Calculated properties

Calculations on defect complex of an oxygen vacancy and an added hydrogen atom near the a-Al2O3/a-InGa3Zn2O8 heterointerface (0.3 Å into the amorphous InGa3Zn2O8 from interface 1) with DFT-r2SCAN (remark: one site in one model; the passivant doesn't stay bonded at the defect; its depth differs with its charge; this method missed its lab check) yield an O–H bond length in charge state +3 of 0.983 Å, a harmonic O-H bond-stretching frequency, q = +3 of 3383 cm⁻¹, an anharmonically corrected O-H stretching frequency, q = +3 of 3115 cm⁻¹, a harmonic O-D stretch wavenumber at charge state +3 of 2463 cm⁻¹ and an anharmonic O-D LVM wavenumber, q = +3 of 2322 cm⁻¹.

With optB88-vdW//rev-vdW-DF2, we obtain for SiC adsorbed on the Si-terminated TaSi2(10-12) surface (remark: the same calculation in rev-vdW-DF2 missed its lab check) a ΔE_f (vs. CH4(g), SiH4(g), H2(g)) of 0.67 eV.

With DFT-r2SCAN, we obtain for an O atom (bonded to 1 In and 3 Zn; to 1 In and 2 Zn without the defect; 3.77 Å from the defect) at interstitial H (charge -1; as a hydroxyl; nearest metals Zn at 2.4 Å, Zn at 2.4 Å, In at 2.5 Å, In at 2.6 Å and Zn at 3.4 Å) in amorphous In-Zn oxide (In:Zn = 1:3) (remark: not checked against measurements; a learned potential made the glass; it may ionize in a larger cell; metals trap two of the electrons, and in HSE06 such forms are almost never as stable as charge +1; without the cell's charged background, about 0.2 eV higher per unit of positive charge; with the core hole its sign may differ) an initial-state O 1s core-level binding energy shift relative to the O average in the defect-free film of -0.21 eV and an initial-state ΔBE(O 1s) vs. the same atom without the defect of 0.05 eV.

Calculations on P_C–F_i in 4H-SiC (4H polytype, charge 0, on the C site with 4 Si at 1.88 to 1.90 Å, atom: Si with 3 C at 1.87 to 1.90 Å, 1 F at 2.01 Å and 1 P at 2.18 Å, 2.0 Å from the defect) with DFT-r2SCAN yield a net Bader charge on Si in the ground state of 2.69 e and a Si Bader charge variation ΔQ with respect to the perfect lattice of -0.04 e.